According to DFT-HSE06, an Al-on-Ga substitution (AlGa) (site 2 of 5) in Ba2CuGa7 in Cmm2, No. 35 (1 in 21) has a substitution energy of 0.28 eV.